First-principles data

compound & space group & case & method & remark & result \\
\hline
scandium(III) phosphate & I-4 & +0.8% biaxial strain in the (001) plane & DFT-PBE & doubtful & hole effective mass m_h* harmonically averaged over directions 2.070 m_0 \\
Ca2AlTaO6 & P4/mmm & - & DFT-PBEsol & doubtful & hole effective mass m_h* harmonically averaged over directions 1.176 m_0 \\
Hf3TiN2 & Amm2 & - & MACE-MPA-0 (machine-learned potential) & - & incompressibility 210 GPa \\
tetragonal Mo2B & I4/mcm & - & SCAN & - & electronic density of states near the Fermi level (within about 0.2 eV) 0.635 states/eV per atom \\
SrPtAs & P63/mmc & -2.4% uniaxial strain along [1-100] & PET-OMat-S (machine-learned potential) & - & cell volume per atom 24 Å³/atom \\
SbSn2 & P2 & on the lattice of PbSn2 & DFT-PBEsol & doubtful & electronic density of states near the Fermi level (within about 0.4 eV) 0.530 states/eV per atom \\
Fe2Co3Ni3 & P-4m2 & - & DFT-PBEsol & - & total magnetic moment per atom 1.5 μB/atom \\
CaHgOS & P63mc & - & HSE06@PBE & - & computed direct band gap 1.769 eV \\